First-principles data

MACE-MPA-0 (machine-learned potential) predicts that NbP (No. 109) ((001) plane strained biaxially by -3%, remaining dimensions unchanged) has a strain energy per atom of 54.09 meV atom⁻¹ and a mean in-plane stress σ_∥ (positive = tensile) of -21.14 GPa.

PBE gives ordered Ge0.7Si0.3 (No. 160) (biaxial ε_∥ = -0.8%, (10-10) plane) an orientationally averaged effective hole mass (harmonic average) of 0.077 m₀, a strain energy per atom of 1.518 meV atom⁻¹ and a mean in-plane stress σ_∥ (positive = tensile) of -1.308 GPa.

PBE predicts that Cs2CuInI6 (No. 225) (pressure: 4 GPa) has a theoretical electronic band gap of 0.00 eV.

SCAN gives Mg5In (No. 189) (remark: doubtful) a mean density of states in a window of roughly ±0.2 eV centred on E_F of 0.433 states/eV per atom.

PET-OMat-S (machine-learned potential) predicts that RuCo3GeSi3 (R3) (-0.8% uniaxial strain along [11-20]) has a cell volume per atom of 11.8 Å³/atom.

PBEsol gives Sc3Al2BN6 (C2/m) a shear modulus (VRH average) of 87.66 GPa and an aggregate Young's modulus Y (VRH) of 224.7 GPa.

SevenNet-l3i5 (machine-learned potential) gives NbSiC2 (P-4m2) a bulk modulus B_0 of 183 GPa.

PET-MAD-S 1.6 (machine-learned potential) predicts that SnCSi (No. 156) has a bulk modulus B_0 of 108 GPa.

PBEsol predicts that HfNb2N3 (P4/mmm) (at 3 GPa) has a cell volume per atom of 10.7 Å³/atom.

HSE06@PBE gives HfSnO4 (No. 115) (pressure: 20 GPa) a theoretical electronic band gap of 3.68 eV.

PBE gives zinc-blende Si0.5Ge0.5 (biaxial ε_∥ = -1.6%, (110) plane) a cell volume per atom of 21.5 Å³/atom.

PBEsol predicts that Ba2ZrSnO6 (No. 123) has a static dielectric constant κ of 34.0.

EAM (force field) predicts that Ni2Al3 (No. 164) (at the lattice parameters of Pt2Al3) has a lowest optical phonon frequency at Γ (imaginary shown as negative) of 102.5 cm-1.

PBEsol gives B2 CoFe (No. 221) (remark: doubtful; without LO-TO splitting) a highest-frequency Γ mode without LO–TO splitting of 249 cm-1.

PW91 predicts that Pb3Hf2TiO9 (No. 6) (remark: doubtful: it includes the strain energy of another functional's geometry) has an enthalpy of formation of -2.47 eV/atom.

LDA gives Mo3HfS8 (No. 187) an enthalpy of formation of -1.24 eV/atom.